First-principles data

PET-MAD-S 1.6 (machine-learned potential) predicts that Mg2Ga6N (Fm-3m) has a lowest optical phonon at the zone centre (negative if imaginary) of -186.1 cm⁻¹.